| Formula | Symmetry | System | Theory | Result |
|---|---|---|---|---|
| TiInO3 | R3c | - | AM05 | D(E) averaged from about 0.4 eV below to about 0.4 eV above EF 0.414 states/eV per atom |
| CeRuPO | P4/nmm, No. 129 | - | LAK | D(E) averaged from about 0.4 eV below to about 0.4 eV above EF 0.456 states/eV per atom; degree of spin polarisation around EF 56.26 %; largest local spin magnetic moment μ_spin 0.858 Bohr magnetons |
| ordered Hf0.5Ti0.5N | P4/mmm, No. 123 | neutral nitrogen vacancy (V_N) (next to 4 Hf and 2 Ti), 32-atom simulation cell | DFT-LDA | D(E) averaged from about 0.4 eV below to about 0.4 eV above EF 0.404 states/eV per atom |
| HfTi2VO8 | Cmm2, No. 35 | gallium substitutional on titanium (Ga_Ti) (site 2 of 2), 1-in-4 replacement | DFT (r2SCAN) | D(E) averaged from about 0.4 eV below to about 0.4 eV above EF 0.030 states/eV per atom; degree of spin polarisation around EF 71.76 %; net spin magnetic moment per cell 1 Bohr magnetons; largest local spin magnetic moment μ_spin 0.784 Bohr magnetons |
| Fe | I4/mmm, No. 139 | copper on a lattice site (Cu_Fe), 1-in-32 replacement | DFT (PBE) | D(E) averaged from about 0.4 eV below to about 0.4 eV above EF 1.296 states/eV per atom; degree of spin polarisation around EF 1.22 %; net spin magnetic moment per cell 2.452 Bohr magnetons; largest local spin magnetic moment μ_spin 1.826 Bohr magnetons |
| rhombohedral B13C2 | - | neutral boron vacancy (V_B) (next to 2 C), 30-atom simulation cell | DFT (r2SCAN) | D(E) averaged from about 0.4 eV below to about 0.4 eV above EF 0.131 states/eV per atom |
| CuZnO2 | P3m1, No. 156 | - | DFT (PBEsol) | D(E) averaged from about 0.4 eV below to about 0.4 eV above EF 0.701 states/eV per atom |
| Ti3V2Si3 | P63/mcm | W substituting for V, 1 in 8 | MS2 | D(E) averaged from about 0.4 eV below to about 0.4 eV above EF 0.631 states/eV per atom |
| HfWO4 | P-1, No. 2 | niobium substitutional on tungsten (Nb_W), doped with 16.7% niobium | DFT (r2SCAN) | D(E) averaged from about 0.4 eV below to about 0.4 eV above EF 0.443 states/eV per atom |
| WN | P3m1, No. 156 | neutral boron interstitial (B_i), +1% biaxial strain in the (0001) plane, 36-atom supercell | rev-vdW-DF2 | D(E) averaged from about 0.4 eV below to about 0.4 eV above EF 0.437 states/eV per atom |
| rhombohedral Ni3C | - | manganese substitutional on nickel (Mn_Ni), 1-in-24 replacement | DFT (PBEsol) | D(E) averaged from about 0.4 eV below to about 0.4 eV above EF 0.612 states/eV per atom; degree of spin polarisation around EF -2.02 %; net spin magnetic moment per cell 2.3 Bohr magnetons |
| Bi3Se4 | - | sheet | DFT-LDA | D(E) averaged from about 0.4 eV below to about 0.4 eV above EF 0.319 states/eV per atom |